1. clean rutile TiO2(110), ordered monolayer of the carboxylic acid C12H24O2 (R-COOH → RCOO* + H*, R = undecyl, H* on a surface anion), surface density 3.49 molecules per nm², 2 in each cell: rev-vdW-DF2 (remark: this kind of calculation missed its lab check; sensitive to the slab's thickness; such changes were mostly too negative) work function shift ΔΦ on coating (vacuum-level step, excluding band bending) -1.22 eV
2. reaction Cu(hfac)(vtms)(g) + 1/2 AlH3(N(CH3)3)(g) → Cu(s) + 1/2 AlH2(hfac)(g) + 1/2 Hhfac(g) + vtms(g) + 1/2 N(CH3)3(g), Hhfac: hexafluoroacetylacetone (enol), hfac: hexafluoroacetylacetonate, vtms: vinyltrimethylsilane, SiC5H12: CCSD(T) with measured sublimation enthalpies change in enthalpy on reaction, ΔH, at 298 K -0.09 eV
3. substrate-free HfO2 film with a thickness of 8 cation layers, cut parallel to the (101) plane of the polar Pca21 crystal, c-axis polarization, substitution of 2 Cl for one O on both sides of the slab (1 per side, cell area 36 Å²): r²SCAN+rVV10 (remark: the same calculation in HSE06 missed its lab check; it may have no barrier to the lower form; only metastable; the k-mesh can miss a band edge) bulk-referenced ionization potential of the positively polarized surface 7.80 eV, bulk-based ionization potential (IP) of the negative polar face 9.87 eV
4. cubic CdTe in F-43m, (110) equi-biaxial tensile straining with free Poisson relaxation perpendicular to the plane: r²SCAN (remark: past the first instability in r2SCAN) mean in-plane Cauchy stress at a biaxial strain of 12% 6.08 GPa, mean in-plane Cauchy stress at a biaxial strain of 14% 6.41 GPa, mean in-plane Cauchy stress at a biaxial strain of 16% 6.46 GPa, mean in-plane Cauchy stress at a biaxial strain of 18% 6.25 GPa
5. (110) surface of molybdenum with a 2×1 superstructure of oxygen in threefold hollows at half-monolayer coverage, surface O atom (bonded to 3 Mo, and to In of the adsorbate; 0.1 Å above the adsorbate-free surface's top heavy atom; one of 2 alike) beside the adsorbed product of the step InMe3 → InMe2* + Me*, coverage = 0.89/nm2: r²SCAN+rVV10 (remark: the product may have lower forms) minimum bond distance r_min(O–Mo) 2.08 angstrom, maximum O–Mo bond length 2.16 angstrom, O–In bond length to the adsorbate 2.25 angstrom
6. 3C-SiC in F-43m, substitutional beryllium impurity at the silicon site, 3C polytype, charge -1, spin 1/2, about C3v symmetry, nucleus: Si with 4 C at 1.86 to 1.90 Å, 4.87 Å from the atom with the most spin, mean of 3 alike: PBEsol on HSE06 geometries (remark: the isotropic part lacks core polarization) ²⁹Si a_iso -5.02 MHz, anisotropic ²⁹Si hyperfine constant b (A∥ = a + 2b) -1.94 MHz
7. β-Ga2O3 in C2/m, Al on Ga's site next to Li on Ga's site, charge +1, spin 3/2, on the Ga site with 4 O at a mean 1.84 Å and the Ga site with 6 O at a mean 2.00 Å, about C1 symmetry, nucleus: Ga with 4 O at 1.82 to 1.89 Å, 3.64 Å from the atom with the most spin: DD-PBE0 on HSE06 geometries (remark: the ground state is unsure) spin-up minus spin-down electron count in the atom's Voronoi cell -0.006 electrons
8. partially F-substituted H–Si(111), one H per top Si atom before 7.8 H→F exchanges per nm², one impact of a neutral 25 eV Ar atom, normal-incidence trajectory, lateral offset 1.72 Å from F (1.6 Å above top) and 1.72 Å from Si (at top), T = 0 K, depths from the top host atom (positive into the slab): r²SCAN molecular dynamics (remark: one trajectory, not a mean) nearest-neighbor distance of the projectile at t = 1.2 fs 3.22 angstrom, nearest-neighbor distance of the projectile at t = 7.1 fs 2.69 angstrom, nearest-neighbor distance of the projectile at t = 13 fs 2.25 angstrom, nearest-neighbor distance of the projectile at t = 19.1 fs 1.98 angstrom, nearest-neighbor distance of the projectile at t = 25.5 fs 2.06 angstrom, nearest-neighbor distance of the projectile at t = 32.4 fs 1.93 angstrom
9. bulk Si (Fd-3m) containing N_Si defects at a site fraction of 0.463% (2.3×10²⁰ cm⁻³), neutral dopant in a 3m configuration, repeated periodically, cell clamped at the dopant-free r2SCAN lattice, SO coupling ignored: r²SCAN (remark: not checked against measurements; another form is close in energy, and other methods may prefer it; one dopant per cell can't show mixed charge states) host-band free-carrier density normalised to the dopant density 0.00
10. zinc-blende GaAs in F-43m, As on Ga's site next to Be on Ga's site, charge 0, spin 1/2, about Cs symmetry, nucleus: Be with 4 As at 2.27 to 2.29 Å, part of the defect, 6.31 Å from the atom with the most spin: HSE06 ⁹Be hyperfine eigenvalue with the smallest magnitude 0.23 MHz, principal hyperfine value of Be-9, middle in magnitude -0.29 MHz, principal ⁹Be hyperfine coupling largest in magnitude 0.31 MHz
11. zero-bias junction of FE Hf0.5Zr0.5O2(001) (Pca2_1) with O-terminated IrO2(100) on both sides, 8 cation planes thick, ordered alloy, rutile IrO2 strained to fit the film, abrupt single-domain model, polarization counted from cubic fluorite, with 1/2 O removed and 1/2 F added for each outermost cation at its top interface, at the top electrode: PBEsol on r²SCAN+rVV10 geometries (remark: the same calculation in r2SCAN+rVV10 missed its lab check; an electrode reconstructed; includes any change in the interface's bonding) ferroelectric modulation of the electron barrier height (polarisation away from minus towards the electrode) 0.81 eV
12. hexagonal Al3Ir in P63/mmc, free-standing 0.92 nm diameter [10-10] nanowire, 32 atoms per unit cell, composition Al24Ir8: r²SCAN (remark: not checked against measurements; partly reconstructed from the ideal cut) energy ΔE above the bulk crystalline phase (T = 0 K) 0.737 eV per atom, effective surface energy γ_eff at 0 K (excess energy per nominal area) 1.77 J/m2
13. rutile SnO2 in P42/mnm, F on O's site next to N on O's site, charge +1, spin 1/2, about C2v symmetry: PBEsol on HSE06 geometries net unpaired spin on all fluorine atoms combined 0.00 electrons, net unpaired spin on all nitrogen atoms combined 0.85 electrons, net unpaired spin on all oxygen atoms combined 0.17 electrons, net unpaired spin on all tin atoms combined -0.02 electrons
14. O adatom on the Ir(211) surface with an initial O areal density of 5.5 nm⁻², cell cross-section 1.82 nm^2: rev-vdW-DF2 (remark: this method missed its lab check on clean surfaces; the search may have missed a lower arrangement of the layer; the clean surface's cell may differ in width) change in adsorption energy relative to the clean surface (positive = weaker binding) 1.03 eV
15. alpha-Al2O3, substitutional zinc impurity at the aluminum site neighboring an aluminum vacancy, charge -1, spin 3/2, about C1 symmetry, nucleus: Zn with 6 O at 1.93 to 2.18 Å, part of the defect, 4.69 Å from the atom with the most spin: r²SCAN on HSE06 geometries (remark: the ground state is unsure; the isotropic part lacks core polarization) a_iso(⁶⁷Zn) -10.7 MHz, axial component (A∥ − A_iso)/2 of the ⁶⁷Zn hyperfine tensor 2.75 MHz
16. amorphous gallium zinc oxide with an atomic Ga:Zn ratio of 1:5, Zn atom (bonded to 4 O at 1.89 to 2.20 Å), quenched, defect-free, sample ID 3: r²SCAN (remark: such values missed their lab check; a learned potential made the glass; the sign means little, as η is near 1) ⁶⁷Zn quadrupole coupling C_Q (eQV_zz/h) 27.7 MHz, asymmetry parameter η of the electric field gradient tensor 0.90